CuIn3Sb2Te2 (P-4m2), temperature: 300
functional: Boltzmann equation in the hybrid HSE06
mean phonon thermal conductivity at room temperature from Boltzmann transport with the HSE06 hybrid functional: 6.93 W/m-K
lattice thermal conductivity along the least conductive direction at room temperature (BTE, HSE06): 5.28 W/m-K
max-to-min anisotropy ratio of the phonon thermal conductivity at room temperature from HSE06 BTE calculations: 1.47
average fractional linewidth Γ/ω at room temperature from the HSE06 phonon BTE: 1.30 %
relative coherence contribution to the lattice thermal conductivity at room temperature (BTE, HSE06): 1.10 %